[HSE06] Ta5Nb4Pt in P4/mmm (remark: doubtful: it includes the strain energy of another functional's geometry): formation energy per atom = -0.17 eV atom⁻¹
[r2SCAN+SOC] CaMgAu4In2 in R-3m (remark: doubtful: it includes the strain energy of another functional's geometry): formation energy per atom = -0.53 eV atom⁻¹
[r2SCAN] RhNi2Pt2 in C2/m: formation energy per atom = -0.07 eV atom⁻¹
[r2SCAN] Zr4Ru in I4/m: formation energy per atom = -0.28 eV atom⁻¹
[OFR2] AcTlSe2 in R-3m (remark: doubtful: it includes the strain energy of another functional's geometry): formation energy per atom = -1.53 eV atom⁻¹
[r2SCAN+SOC] Sr3MgIn2 in P4/mmm (remark: doubtful: it includes the strain energy of another functional's geometry): formation energy per atom = -0.38 eV atom⁻¹
[PBEsol] LaRh4Ge2 in P42/mnm: formation energy per atom = -0.70 eV atom⁻¹
[PBEsol] In3GaAsPSb2 in Amm2: formation energy per atom = -0.09 eV atom⁻¹
[PET-OMAD-S (machine-learned potential)] Zr4RuRh3 in Amm2: formation energy per atom = -0.75 eV atom⁻¹
[r2SCAN+SOC] Sc2ZrN2 in R-3m (remark: doubtful: it includes the strain energy of another functional's geometry): formation energy per atom = -1.69 eV atom⁻¹
[r2SCAN+rVV10] SiSTe in P21/c, two-dimensional (2D) nanosheet, 1 ML (remark: doubtful: it includes the strain energy of another functional's geometry): formation energy per atom = -0.36 eV atom⁻¹
[PET-OMat-S (machine-learned potential)] Y8Ni in P-62m: formation energy per atom = -0.08 eV atom⁻¹
[PET-OMat-S (machine-learned potential)] Y2Sc2Sb3Te in Cmmm: formation energy per atom = -1.09 eV atom⁻¹
[PBEsol] Mn8CN in Fm-3m (remark: doubtful): formation energy per atom = -0.17 eV atom⁻¹
[PET-OMat-S (machine-learned potential)] Ta3Mo2Fe in P4/mmm: formation energy per atom = -0.16 eV atom⁻¹
[r2SCAN+SOC] W5Ag2 in C2/m (remark: doubtful: it includes the strain energy of another functional's geometry): formation energy per atom = 0.37 eV atom⁻¹
[r2SCAN] Sc4FeZn3 in P4/mmm: formation energy per atom = -0.29 eV atom⁻¹
[MACE-MPA-0 (machine-learned potential)] Rb4ICl7 in Amm2: formation energy per atom = -1.39 eV atom⁻¹
[r2SCAN] HfCoGe in Pnma: formation energy per atom = -0.62 eV atom⁻¹
[SevenNet-0 (machine-learned potential)] MgAlNO in Pca21: formation energy per atom = -2.02 eV atom⁻¹
[LDA] Pt2ZnSi2 in C2/m (remark: doubtful: it includes the strain energy of another functional's geometry): formation energy per atom = -0.52 eV atom⁻¹
[PBEsol] Ca3Mg4 in P63/m: formation energy per atom = -0.03 eV atom⁻¹
[SG4] HfTiTe6 in P1 (remark: doubtful: it includes the strain energy of another functional's geometry): formation energy per atom = -0.55 eV atom⁻¹
[LDA] InGaAl4Sb6 in Cm (remark: doubtful: it includes the strain energy of another functional's geometry): formation energy per atom = -0.13 eV atom⁻¹